- amorphous indium zinc oxide with an atomic In:Zn ratio of 1:2, Zn atom (bonded to 4 O; 3.00 Å from the defect) at interstitial H (charge +1; as a hydroxyl; nearest metals Zn at 2.4 Å, Zn at 2.5 Å, Zn at 2.6 Å, In at 2.7 Å and Zn at 3.0 Å): r²SCAN (remark: such values missed their lab check; a learned potential made the glass) quadrupole coupling C_Q of ⁶⁷Zn 24.6 MHz, field-gradient asymmetry η 0.84
- amorphous gallium zinc oxide with an atomic Ga:Zn ratio of 1:2, Zn atom (bonded to 4 O; 2.44 Å from the defect) at an O vacancy holding one H (charge -1; as H on metal; the missing O was bonded to 1 Ga and 3 Zn; nearest metals Zn at 1.3 Å, Ga at 1.7 Å, Zn at 2.0 Å, Zn at 2.1 Å and Zn at 3.2 Å): r²SCAN (remark: such values missed their lab check; a learned potential made the glass; it may ionize in a larger cell; metals trap two of the electrons, and in HSE06 such forms are almost never as stable as charge +1; the sign means little, as η is near 1) quadrupole coupling C_Q of ⁶⁷Zn -28.8 MHz, field-gradient asymmetry η 0.95
- amorphous gallium zinc oxide with an atomic Ga:Zn ratio of 1:5, Zn atom (bonded to 4 O; 2.56 Å from the defect) at an O vacancy holding one H (charge +1; as H on metal; the missing O was bonded to 4 Zn; nearest metals Zn at 1.8 Å, Zn at 1.9 Å, Zn at 2.6 Å, Zn at 2.7 Å and Zn at 3.1 Å): HSE06 on r2SCAN geometries (remark: such values missed their lab check; a learned potential made the glass) quadrupole coupling C_Q of ⁶⁷Zn 23.8 MHz